[B3LYP-D4/C-PCM] oxidation of the In–Sb bond in the InSb cluster model InCl2(H2O)-SbH2 by H2O2 in aqueous solution, 3 further explicit waters, etchant at 1 mol/L, multistep oxidation (remark: this method missed its lab check; the metal has fewer neighbors than in many solids, so may react far more easily than its film; the metal may hold too few waters; ωB97M-V's barriers on metals are below measured ones): rise in G at 25 °C evaluated between the same two points as the ωB97M-V barrier = 102.2 kJ/mol
[B3LYP-D4/C-PCM] aqueous cleavage of the Si-O bond of SiF3-OAl(OH)3⁻ (a cluster model of a silicate of Al) by acid hydrolysis with H3O⁺, 3 further explicit waters, etchant at 1 mol/L, associative path (remark: this method missed its lab check; the metal has fewer neighbors than in many solids, so may react far more easily than its film; the metal may hold too few waters; forms with a further bridge, which can be much lower, were left out): rise in G at 25 °C evaluated between the same two points as the ωB97M-V barrier = 48.8 kJ/mol